DFT results

Q: What does HSE06 (partly with r2SCAN force constants) + T-matrix and Boltzmann transport give for a Si dopant on a Sn site in rutile SnO2 [#136] (uncharged defects, mean over crystal directions) (remark: the same calculation in r2SCAN missed its lab check)?
A: The lattice thermal conductivity at 300 K (1e17 defects/cm³) is 47.7 W/(m K), the lattice thermal conductivity at 300 K (1e18 defects/cm³) is 47.6 W/(m K), the lattice thermal conductivity at 300 K (1e19 defects/cm³) is 46.5 W/(m K), the lattice thermal conductivity at 300 K (1e20 defects/cm³) is 39.0 W/(m K) and the lattice thermal conductivity at 300 K (1e21 defects/cm³) is 20.7 W/(m K).